Calculations on a surface Hf atom (bonded to 6 O; 0.9 Å below the adsorbate-free surface's top heavy atom) beside reacted acetylacetone (enol) (split into C5H7O2 (on Hf) and H (on O)) on clean monoclinic HfO2(001) surface (0.95 nm⁻² coverage) with r2SCAN on r2SCAN+rVV10 geometries (remark: the surface is metastable, as it has a lower form; other products may be lower) yield a Hf Bader charge (ground state) of 2.63 e and a Bader charge on Hf in the core-hole state, including the charge of the hole of 2.77 e.